Calculated properties

Formula; Case; Method; Remark; Result
initially bare monoclinic HfO2(-111), then modified (O replaced by 2 Cl: 0.8 per nm²); recoil ejection of HfCl from the surface, kick along the outward normal to the group HfCl as a whole with ligands that it shared with its neighbours, which has 5 Hf-O, 1 Hf-Cl and 1 Cl-Hf bonds to the surface and whose Hf lies 1.77 Å below the highest atom, 1.31 nm² cell at 0 K; HSE06 on r2SCAN geometries; not checked against measurements; frozen-atom removal energy (to take neutral HfCl far away with every atom frozen) 21.50 eV
initially bare Ge(100), with buckled dimers (p(2×2)), then modified (added O: 1.6 per nm²); recoil ejection of Ge from the surface, kick along the outward normal to the Ge atom, which has 3 Ge-Ge and 2 Ge-O bonds to the surface and lies 0.82 Å below the highest atom, 1.28 nm² cell at 0 K; HSE06 on r2SCAN geometries; the same calculation in r2SCAN missed its lab check on differences between elements' cohesive energies; frozen-atom removal energy (to take neutral Ge far away with every atom frozen) 7.98 eV
initially bare Si(100), with buckled dimers (p(2×2)), then modified (added HCl: 6.8 per nm²); recoil ejection of H from the surface, kick along the outward normal to the H atom, which has 1 H-Si bond to the surface and lies 1.87 Å below the highest atom, 1.18 nm² cell at 0 K; r2SCAN+rVV10 on r2SCAN geometries; the same calculation in r2SCAN missed its lab check on differences between elements' cohesive energies; frozen-atom removal energy (to take neutral H far away with every atom frozen) 3.47 eV